Computed values

With DFT (r2SCAN), we obtain for TiNi3SiGe (space group P-6m2) a theoretical energy gap of 0.00 eV.

With LAK, we obtain for MnPdN2 (space group I-42d) (remark: doubtful: the cell's symmetry or starting geometry may have kept it from a lower structure) an electronic density of states near the Fermi level (within about 0.2 eV) of 0.783 states/eV per atom.

Calculations on RbPbBi (space group P63mc) with DFT (r2SCAN) yield a volume per atom of 42.8 Å³/atom.

With DFT (PBEsol), we obtain for orthorhombic antiperovskite Ba3GeO (+2.4% shear deformation between [001] and [100]) an elastic strain energy of 1.180 meV/atom and a τ of 0.529 GPa.

Calculations on TiSnSe4O12 (space group P-1) with DFT (PBEsol) yield an orientationally averaged effective hole mass (harmonic average) of 2.301 m_0.

Calculations on Sr3Zn2Sn2 (space group Immm) ((001)-plane biaxial strain: -1.5%) with SevenNet-0 (machine-learned potential) yield a volume per atom of 31.0 Å³/atom.

With DFT (PBEsol), we obtain for LaMgBi2 (space group I4/mmm) a calculated density of 8.294 g/cm³, an avg. NN distance rNN of 3.160 Å, a lattice parameter a of 4.610 Å, a c-axis lattice parameter of 21.90 Å and a ⟨d⟩ from the La site to its 12 NNs of 3.540 Å.

With B3PW91, we obtain for Zr3PtS6Se2 (space group P3m1) (-4.5% biaxial strain in the (0001) plane, other dimensions held) a theoretical Eg (direct) of 2.140 eV.

Calculations on Co5Cu2Al7 (space group Cmmm) with DFT (PBEsol) yield an electronic density of states near the Fermi level (within about 0.4 eV) of 0.517 states/eV per atom, a spin polarisation in the vicinity of the Fermi level of -0.74 % and a maximum atom-resolved spin moment of 0.141 μB.

With rev-vdW-DF2, we obtain for Ga4BN4As (space group R3m) a volume per atom of 12.7 Å³/atom.

With PET-OMAD-S (machine-learned potential), we obtain for Sn3SeTe2 (space group P-3m1) (-1% axial strain in the [0001] direction) (remark: without LO-TO splitting) a highest-frequency Γ mode without LO–TO splitting of 136 cm⁻¹.

Calculations on BaGa2B2S7 (space group R32) with hybrid DFT (HSE06) yield a calculated density of 2.566 g/cm³, an avg. NN distance rNN of 2.008 Å, a lattice parameter a of 6.032 Å, a c-axis lattice parameter of 32.21 Å and a mean distance between the S site and its first-shell neighbors of 1.897 Å.